DFT results

HSE06 run on In4SSe3, neutral V_Se defect (site 3 of 6) in a sheet, periodic cell with 32 atoms (remark: doubtful) finished: EA = 4.74 eV
HSE06 run on Mg2O4Si (Cmc2_1, no. 36), Co_Mg defect (6-fold site), 8.33% Co substitution finished: calculated maximum bandgap in the neighbourhood of the Fermi energy = 4.697 eV, calculated highest occupied to lowest unoccupied eigenvalue gap = 4.697 eV, net spin magnetic moment per cell = 3 Bohr magnetons, largest local spin magnetic moment μ_spin = 2.639 Bohr magnetons; vs measured: undoped Mg2O4Si (forsterite, Pnma): band gap = 7.8 eV
PET-OMAD-S (machine-learned potential) run on TlSe-type InKS2 (I4/mcm, no. 140) finished: lowest optical phonon frequency at Γ (imaginary shown as negative) = 71.67 cm-1
PBEsol+DMFT run on Al3Mn2Ni (P4/mmm, no. 123) finished: largest persistent d-electron local moment in the paramagnet = 2.506 Bohr magnetons, maximum short-time (τ = 0) d-shell moment = 2.929 Bohr magnetons